Computed values

Within r²SCAN + spin-orbit coupling, hole-type charge carriers in MgN4Ta2 (space group Cmcm, No. 63) (remark: The undoped crystal's own electrons and holes change the coefficient by 10 μV/K or more up to 10¹⁸ per cm³ at 900 K, and the second set's often at heavier doping and lower temperature too. Those values hang on the gap, and on giving electrons and holes the same relaxation time. r2SCAN usually makes a gap too narrow. HSE06 gives these bands a gap of 1.29 eV) is found to have a highest power factor over relaxation time (300 K) of 9.0 ×10¹⁰ W/(m K² s), a highest power factor over relaxation time (600 K) of 24 ×10¹⁰ W/(m K² s) and a highest power factor over relaxation time (900 K) of 41 ×10¹⁰ W/(m K² s).
Electrons in the conduction band of monoclinic AlNbO4 (space group C2/m, No. 12) was studied in HSE06 + spin-orbit coupling, where its highest power factor over relaxation time (300 K) equals 13 ×10¹⁰ W/(m K² s), its highest power factor over relaxation time (600 K) equals 26 ×10¹⁰ W/(m K² s) and its highest power factor over relaxation time (900 K) equals 40 ×10¹⁰ W/(m K² s).
Electrons in the conduction band of 2H-Te2W (space group P63/mmc, No. 194) was studied in HSE06 + spin-orbit coupling, where its Seebeck coefficient at 300 K (doping 1e+18 per cm³) equals -562 μV/K, its Seebeck coefficient at 300 K (doping 1e+19 per cm³) equals -366 μV/K, its Seebeck coefficient at 300 K (doping 1e+20 per cm³) equals -189 μV/K and its Seebeck coefficient at 300 K (doping 1e+21 per cm³) equals -64 μV/K.
Mo3S4 (space group R-3) (at 300 K) was studied in r²SCAN, where its lattice thermal conductivity equals 5.6 W/(m K), its isotopically pure lattice thermal conductivity equals 5.7 W/(m K), its lattice thermal conductivity in 100 nm grains equals 3.5 W/(m K), its lattice thermal diffusivity equals 3.0 mm²/s, its isochoric heat capacity equals 1.88 MJ/(m³ K) and its heat capacity weighted anharmonic linewidth percent of frequency equals 0.91.
cubic GeMg2 was studied in r²SCAN, where its formation energy equals -0.35 eV/atom. When GeMg2 (Fm-3m) is measured, the formation enthalpy is -115 kJ/mol (CaF2 type (C1), 298 K).
Mg3PdO2(BO3)2 (space group C2/m) (at 300 K) was studied in r²SCAN, where its lattice thermal conductivity within one 100 nm grain (a) equals 6.1 W/(m K), its lattice thermal conductivity within one 100 nm grain (b) equals 26 W/(m K) and its lattice thermal conductivity within one 100 nm grain (c) equals 14 W/(m K).
Within HSE06 + spin-orbit coupling, electrons in the conduction band of AgH4MoNS4 (space group I-4, No. 82) is found to have a highest power factor over relaxation time (300 K) of 8.3 ×10¹⁰ W/(m K² s), a highest power factor over relaxation time (600 K) of 24 ×10¹⁰ W/(m K² s) and a highest power factor over relaxation time (900 K) of 33 ×10¹⁰ W/(m K² s).
LiMn4O8 (space group P212121) was studied in r²SCAN+U, where its mean on site force constant (Li) equals 67 N/m, its mean on site force constant (Mn) equals 421 N/m and its mean on site force constant (O) equals 235 N/m.